compound	symmetry	theory	result	expt.
Cu4Hg2SiGeS8	#38	DFT (r2SCAN)	cell volume per atom 19.6 Å³/atom	-
Sr3NiO (strontium nickel oxide)	#221	DFT-PBEsol	bulk elastic modulus 45 GPa	-
SrMgAg2In2	P-3m1	r2SCAN+SOC	cell volume per atom 24.9 Å³/atom	-
PbS (lead sulfide)	#139	r2SCAN+rVV10	calculated band gap 0.79 eV	PbS (Fm-3m): band gap = 0.42 eV (300 K)